Computed values

rearranged form of amorphous HfO2 with F, then modified (O replaced by 2 F: 3.3 per nm²), recoil ejection of HfF from the surface, Hf at z_top − 2.21 Å (z_top = highest atom), HfF kicked as one unit along the outward normal, bonded to the surface via 1 Hf-O and 5 Hf-F, A = 1.19 nm², T = 0 K; r2SCAN molecular dynamics (remark: not checked against measurements; a learned potential made the glass); outward E_kin of HfF5 after escape (estimate for 18.83 eV recoil): 3.21 eV; outward E_kin of HfF5 after escape (estimate for 30.73 eV recoil): 12.55 eV
am-Ga2O3, O atom (neighbours Ga at 1.86 Å (which has 5 O), Ga at 1.88 Å (4 O), Ga at 2.01 Å (4 O); 2.1 Å from the defect) at an O vacancy (charge +2; the missing O was bonded to 3 Ga; nearest metals Ga at 1.9 Å, Ga at 2.2 Å, Ga at 2.9 Å, Ga at 3.0 Å and Ga at 3.2 Å), 1 eV broadening, energies calibrated against the measured ZnO peak; r2SCAN with a full core hole (remark: not checked against measurements; a learned potential made the glass; includes a lasting rearrangement of the glass); absolute height of the 1st of 5 peaks in the oxygen K-edge absorption spectrum: 1.46 Mb; O K-edge XAS peak cross-section (peak 2 of 5): 0.85 Mb; O K-edge absorption cross section at the 3rd of 5 peaks: 0.76 Mb; absolute height of the 4th of 5 oxygen K-edge XAS peaks: 0.56 Mb; absolute height of the 5th of 5 oxygen K-edge XAS peaks: 0.61 Mb
atomic Br on Si-terminated Mo3Si(110) with 14.8 Si per nm² preadsorbed, surface cell area 1.35 nm²; rev-vdW-DF2 (remark: the surface itself rearranges; the layer has a lower arrangement that the search missed); net Bader charge of the adsorbate: -0.64 e; adsorbate-induced work function change: 0.13 eV; highest unscaled harmonic adsorbate frequency ω_max: 194 cm⁻¹
the reaction Si3H8* → SiH3SiHSiH3* + H* on Si-terminated PtSi(011) (axes b < a < c) precovered with 4.4 PF3 per nm², 1.58 nm² cell; optB88-vdW//rev-vdW-DF2 (remark: the same calculation in rev-vdW-DF2 missed its lab check on clean surfaces' barriers; the layer has a lower arrangement that the search missed; the search may have missed a lower arrangement of the layer); forward activation barrier from the adsorbed reactant: 0.31 eV; apparent activation energy relative to the gas-phase reactant: -0.43 eV; transition-state energy relative to that on the clean surface, both referenced to the gas phase: -0.05 eV